DFT results

Cs$_2$Ag$_2$HgCl$_6$ (R$\bar{3}$m) by HSE => theoretical E$_g$^dir 2.20 eV, theoretical energy gap including spin-orbit interaction 2.14 eV, theoretical minimum direct band gap with spin-orbit coupling 2.14 eV
Mg3In11 (Immm) by r²SCAN => bulk resistivity times mean free path along the axis where the product is largest 19.1 ×10⁻¹⁶ Ω m²